Simulation summary

[optB88-vdW//rev-vdW-DF2] reaction CH2C(CH2)NC* → CH2CCH2* + CN* on Ni-terminated δ-Ni2Si(100) (axes b < a < c) precovered with 8.6 SiCl per nm², surface cell area 1.05 nm² (remark: the same calculation in rev-vdW-DF2 missed its lab check on clean surfaces' barriers; the layer has a lower arrangement that the search missed; the layer rearranges into a higher form than its reference, and a lower one may exist; it binds differently on the clean surface): energy of the transition state less that on the clean surface, both relative to the gas = 3.41 eV
[RPBE//rev-vdW-DF2] decomposition of adsorbed Ir(acac)3 to adsorbed Ir(acac)2 and adsorbed acetylacetonate on the iridium (211) surface precovered with 2.2 boron atoms per square nanometer, 1.82 nm² cell, acac: acetylacetonate (remark: DFT didn't follow the whole path; the clean surface's value is doubtful): energy of the transition state less that on the clean surface, both relative to the gas = -0.11 eV
[r2SCAN+rVV10//rev-vdW-DF2] MoBr₄* scission to MoBr₃* + Br* on Si-terminated Mo₃Si (110) precovered by 7.4 Br nm⁻², surface cell area 1.35 nm² (remark: the same calculation in rev-vdW-DF2 missed its lab check on clean surfaces' barriers; it binds differently on the clean surface): energy of the transition state less that on the clean surface, both relative to the gas = 5.10 eV
[r2SCAN+rVV10//rev-vdW-DF2] SiH₃Cl* → SiH₂Cl* + H* on tetragonal MoSi₂(112), Si-terminated, 1.8 C₆H₆ nm⁻² precoverage, surface cell area 1.65 nm² (remark: the same calculation in rev-vdW-DF2 missed its lab check on clean surfaces' barriers; DFT didn't follow the whole path; the clean surface's cell may differ in width): energy of the transition state less that on the clean surface, both relative to the gas = -0.03 eV
[r2SCAN+rVV10//rev-vdW-DF2] reaction Rh(EtCp)(chd)* → Rh(cyclo[CH2CHCHCHCHCH])(EtCp)* + H* on Rh(111) precovered with 7.6 O per nm², 1.57 nm² cell, chd: 1,3-cyclohexadiene (remark: the same calculation in rev-vdW-DF2 missed its lab check on clean surfaces' barriers; the layer has a lower arrangement that the search missed; counts from the reactant's rearranged layer; the top may be too high, as its layer is in a higher form than the reactant's; the search may have missed a lower arrangement of the layer; the slab's lower magnetic state isn't used; it binds differently on the clean surface): energy of the transition state less that on the clean surface, both relative to the gas = -0.15 eV
[RPBE//rev-vdW-DF2] Al(C₂H₅)₃* → Al(C₂H₅)₂* + C₂H₅* on the (110) face of RhAl, Al/Rh-terminated, with 9.9 F nm⁻² preadsorbed, surface cell area 1.01 nm² (remark: the layer has a lower arrangement that the search missed; the surface itself rearranges; counts from the reactant's rearranged layer; the top may be too high, as its layer is in a higher form than the reactant's; the search may have missed a lower arrangement of the layer; may include a further rebuilding of the surface; it binds differently on the clean surface): energy of the transition state less that on the clean surface, both relative to the gas = -0.49 eV
[rev-vdW-DF2] reaction H₂* + F* → HF* + H* on Ru(0001) precovered with 11.8 F per nm², surface cell area 1.02 nm² (remark: this method missed its lab check on clean surfaces' barriers; it binds differently on the clean surface): energy of the transition state less that on the clean surface, both relative to the gas = 1.60 eV
[rev-vdW-DF2] loss of one H atom from adsorbed HCHO to the Mo(110) surface, leaving HCO* and H*, at a C₆H₆ precoverage of 1.7 per nm², surface cell area 1.75 nm² (remark: this method missed its lab check on clean surfaces' barriers; the clean surface's cell may differ in width): energy of the transition state less that on the clean surface, both relative to the gas = -0.03 eV
[rev-vdW-DF2] reaction SiH3CH3* → CH3* + SiH3* on Si-terminated CoSi2(111) precovered with 3.4 (EtCp) per nm², surface cell area 1.49 nm² (remark: this method missed its lab check on clean surfaces' barriers; the layer has a lower arrangement that the search missed; only an estimate, as no saddle converged; the clean surface's cell may differ in width): energy of the transition state less that on the clean surface, both relative to the gas = 1.51 eV
[rev-vdW-DF2] the reaction SiH3CH3* → SiH2CH3* + H* on Si-terminated C54-TiSi2(111) precovered with 5.9 I per nm², 1.36 nm² cell (remark: this method missed its lab check on clean surfaces' barriers; the layer has a lower arrangement that the search missed; the layer rearranges into a higher form than its reference, and a lower one may exist; it binds differently on the clean surface; the clean surface's value is doubtful): energy of the transition state less that on the clean surface, both relative to the gas = 0.82 eV
[RPBE//rev-vdW-DF2] H₂* + Cl* → HCl* + H* at the (111) facet of NiSi terminated by both Ni and Si, with 6.9 Cl per nm² already preadsorbed, surface cell area 1.16 nm²: energy of the transition state less that on the clean surface, both relative to the gas = 0.87 eV
[r2SCAN+rVV10//rev-vdW-DF2] H elimination from adsorbed SiH₃Cl to adsorbed SiH₂Cl on Si-terminated PtSi(011) (lattice axes b < a < c) carrying 15.8 preadsorbed Si/nm², surface cell area 1.58 nm² (remark: the same calculation in rev-vdW-DF2 missed its lab check on clean surfaces' barriers; the search may have missed a lower arrangement of the layer; the clean surface was searched harder than the layer): energy of the transition state less that on the clean surface, both relative to the gas = 0.27 eV
[rev-vdW-DF2] reaction Co(tmeda)Cl2* → Co(CH3N(CH2)CH2CH2N(CH3)CH3)Cl2* + H* on Co/Si-terminated CoSi(100) precovered with 14.1 Si per nm², 1.56 nm² cell, tmeda: tetramethylethylenediamine (remark: this method missed its lab check on clean surfaces' barriers; the surface itself rearranges; the clean surface was searched harder than the layer; it binds differently on the clean surface): energy of the transition state less that on the clean surface, both relative to the gas = 1.92 eV
[r2SCAN+rVV10//rev-vdW-DF2] reaction RuCp2* → Ru(Cp)* + (Cp)* on Al-terminated RuAl(100) precovered with 3.1 CH3CH(CH2)CH3 per nm², surface cell area 1.61 nm² (remark: the same calculation in rev-vdW-DF2 missed its lab check on clean surfaces' barriers; DFT didn't follow the whole path; the clean surface's value is doubtful): energy of the transition state less that on the clean surface, both relative to the gas = 0.73 eV
[optB88-vdW//rev-vdW-DF2] dissociation of adsorbed SiH₃CH₃ into adsorbed CH₃ and SiH₃ on Si-terminated TaSi₂(101̄2) with 15.7 preadsorbed F atoms per nm², surface cell area 1.53 nm² (remark: the same calculation in rev-vdW-DF2 missed its lab check on clean surfaces' barriers; the layer has a lower arrangement that the search missed; the barrier may be too high, as the path starts above the reactants' lowest state; the surface itself rearranges; counts from the reactant's rearranged layer; the top may be too high, as its layer is in a higher form than the reactant's; the search may have missed a lower arrangement of the layer; may include a further rebuilding of the surface; the clean surface's value is doubtful): energy of the transition state less that on the clean surface, both relative to the gas = 0.74 eV
[optB88-vdW//rev-vdW-DF2] the reaction Sc(Me-amd)3* → Sc(Me-amd)2* + Me-amd* on Al/Sc-terminated Al3Sc(111) precovered with 2.0 Me-amd per nm², 2.03 nm² cell, Me-amd: N,N'-dimethylacetamidinate (remark: the same calculation in rev-vdW-DF2 missed its lab check on clean surfaces' barriers; the layer rearranges into a higher form than its reference, and a lower one may exist; it binds differently on the clean surface): energy of the transition state less that on the clean surface, both relative to the gas = 2.43 eV
[r2SCAN+rVV10//rev-vdW-DF2] reaction Ni(iPr-amd)2* → Ni(CH3CH(CH3)NC(CH3)NC(CH3)CH3)(iPr-amd)* + H* on Al/Ni-terminated NiAl(110) precovered with 12.2 Al per nm², 1.64 nm² cell, iPr-amd: N,N'-diisopropylacetamidinate (remark: the same calculation in rev-vdW-DF2 missed its lab check on clean surfaces' barriers; the surface itself rearranges; the clean surface was searched harder than the layer; it binds differently on the clean surface): energy of the transition state less that on the clean surface, both relative to the gas = -1.45 eV
[rev-vdW-DF2] SiCl₄* ⟶ SiCl₃* + Cl* on a 19.1 nm⁻² Ir-precovered, Si-terminated IrSi(011) surface (b < a < c), surface cell area 1.57 nm² (remark: this method missed its lab check on clean surfaces' barriers; it binds differently on the clean surface): energy of the transition state less that on the clean surface, both relative to the gas = -0.77 eV